Computed values

With rev-vdW-DF2, we obtain for solid Nb(acac)(OEt)4 (molecular crystal, space group P21/c, Z = 4 in the primitive cell, hypothetical structure based on the Ta analogue) a mean r(Nb–O) of 1.993 Å, a shortest non-bonded O...H distance between molecules of 2.45 Å, a nearest C–C distance between neighbouring molecules of 3.42 Å, a nearest H–H distance between neighbouring molecules of 2.32 Å and a shortest non-bonded Nb...C distance between molecules of 4.32 Å.